First-principles data

| compound | symmetry | theory | result |
|---|---|---|---|
| ThLa2 | I4/mmm, tetragonal | DFT-r2SCAN | plasma frequency 4.48 eV; rms Fermi velocity 5.25 ×10⁵ m/s; resistivity times mean free path 13.5 ×10⁻¹⁶ Ω m²; lowest plasma frequency 4.24 eV; highest plasma frequency 4.60 eV; resistivity times mean free path along best axis 12.7 ×10⁻¹⁶ Ω m² |
| UAg2Na2Te4 | C2/m, monoclinic | r2SCAN+rVV10 | band centre from the Fermi level (filled shells, Te 5s) -11.30 eV; electrons per atom (filled shells, Te 5p) 4.6; band centre from the Fermi level (filled shells, Te 5p) -2.74 eV |
| cubic NiP2 | Pa-3 | DFT-r2SCAN | permittivity at 633 nm (ε1) 25; permittivity at 633 nm (ε2) 29 |
| Sc4Co3Ni | P4/mmm | DFT-r2SCAN | net magnetic moment 0.2 μB/atom |